SCAN run on orthorhombic Li2SSeV (Cmm2), 2 + 2 superlattice finished: density of states within about 0.4 eV of the Fermi level = 0.194 states/eV per atom, spin polarisation near the Fermi level = 62.99 %, largest spin moment on one atom = 2.578 μB
DFT (r2SCAN) run on orthorhombic Ge2NiPd (Pmc21) finished: density of states within about 0.4 eV of the Fermi level = 0.299 states/eV per atom
DFT (PBE) run on Y2Ir2MgAl (Pmma), 2 + 2 superlattice finished: density of states within about 0.4 eV of the Fermi level = 0.663 states/eV per atom
WC run on cubic technetium (Fm-3m) finished: density of states within about 0.4 eV of the Fermi level = 1.108 states/eV per atom, Drude plasma energy (mean over directions) = 10.34 eV, resistivity times mean free path, ρλ (mean over directions) = 3.516 10⁻¹⁶ Ω m²
DFT (PBEsol) run on MnFe3Ni3Co (Amm2), 1 + 1 superlattice finished: density of states within about 0.4 eV of the Fermi level = 1.178 states/eV per atom, spin polarisation near the Fermi level = -60.80 %, largest spin moment on one atom = 3.052 μB
DFT (PBEsol) run on In2Ga2P2BiSb (P3m1), 1 + 1 superlattice finished: density of states within about 0.4 eV of the Fermi level = 0.251 states/eV per atom
SCAN run on hcp iridium (P63/mmc) finished: density of states within about 0.4 eV of the Fermi level = 1.080 states/eV per atom
DFT-LDA run on tetragonal Ba2O6RuTi (P4/mmm) finished: density of states within about 0.4 eV of the Fermi level = 0.388 states/eV per atom, spin polarisation near the Fermi level = 0.74 %, largest spin moment on one atom = 0.086 μB